DFT results

* orthorhombic CoFeB (Ima2): PBE magnetization M 0.96 μB/atom
* trigonal ScYN2 (P3m1): GW (G₀W₀@PBE) computed E_g 2.15 eV
* monoclinic GeSi2O6 (C2): HSE03 computed lowest direct bandgap 6.564 eV
* cubic MgCdAl4O8 (F-43m): SevenNet-l3i5 (machine-learned potential) V/N 10.4 Å³ per atom
* MnFePd6 (P4/mmm), +1.5% biaxial strain in the (001) plane: PBEsol DOS near E_F (about ±0.2 eV) 0.719 states/eV per atom, spin polarisation near the Fermi level -14.99 %, maximum local spin moment 3.816 Bohr magnetons, strain energy 3.887 meV per atom, average in-plane normal stress (+ tensile, − compressive) 2.863 GPa
* TiWSi2 (Pmm2): PBE DOS near E_F (about ±0.2 eV) 0.418 states/eV per atom, mean Fermi velocity ⟨v_F⟩ 5.758 10⁵ m/s
* zinc-blende SiGe (F-43m): PBEsol formation energy per atom 0.02 eV atom⁻¹
* natrite (soda ash): PBEsol effective mass of electrons 0.62 m_0